Simulation summary

tetragonal Mn8FeGe7N16 in P-4, #81, double counting: fixed, bands: r2scan, kelvin: 900 by r²SCAN+DMFT at 900 K with a fixed double counting, paramagnetic, with an assumed rate for phonons -> paramagnet's resistivity at 900 K by DMFT 4159 μΩ cm, paramagnet's Seebeck coefficient at 900 K by DMFT -4 μV/K